Ta6PdSb (tantalum palladium antimonide) in Pm-3 by HSE06 (remark: doubtful: it includes the strain energy of another functional's geometry) → formation energy -0.13 eV per atom
Sc3Zn4Si2 (scandium zinc silicide) in P-62m by r2SCAN → formation energy -0.61 eV per atom
Ti-Rh-Al compound Ti5Rh4Al in P4/mmm by r²SCAN+SOC → formation energy -0.70 eV per atom
CdAl4P4S in R3m by BEEF-vdW → formation energy -0.66 eV per atom
Y4AsSb3 in Cmmm by rev-vdW-DF2 (remark: doubtful: it includes the strain energy of another functional's geometry) → formation energy -1.28 eV per atom
Rh-Co compound RhCo5 in P4/mmm by PBEsol → formation energy 0.06 eV per atom
Rh-Cu-Al compound Rh3CuAl4 in P4/mmm by r2SCAN → formation energy -0.94 eV per atom
BiTeF in P3m1 by r²SCAN+D3(BJ) → formation energy -1.23 eV per atom